compound; symmetry; system; method; remark; result
CuPt-ordered In2PAs; -; -; PBE; -; lowest zone-center optical phonon frequency (negative if imaginary) 47.68 1/cm
NbMoTe4; #187; uniaxial strain ∥ [11-20]: -1.5%; rVV10; -; "mean density of states in a window of roughly ±0.2 eV centred on EF 0.561 states/eV per atom; elastic strain energy 1.734 meV per atom; uniaxial stress (tension positive) -1.286 GPa"
BaCaZr2O6; #123; -; PBEsol; -; "G_VRH 78.24 GPa; aggregate Young's modulus Y (VRH) 202.4 GPa; elastic stiffness coefficient c11 331.6 GPa; elastic stiffness coefficient c12 83.64 GPa; elastic stiffness coefficient c13 76.26 GPa"
NbN; #186; -; PBE; -; "mean density of states in a window of roughly ±0.2 eV centred on EF 0.290 states/eV per atom; avg. Fermi velocity vF 3.442 10⁵ m/s"
Sr2HfSnO6; #123; -; r2SCAN; doubtful: it includes the strain energy of another functional's geometry; formation energy from the elements -3.13 eV atom⁻¹
BaFCl; P4/nmm; on the lattice of SrFCl; GLLB-SC; -; calculated band gap 8.59 eV
WMo; #65; +4.5% isotropic strain within the (010) plane; LDA; without LO-TO splitting; highest Γ-point phonon frequency 224 1/cm
AlB3N3P; #25; -; vdW-DF-cx; -; me* 0.47 m_e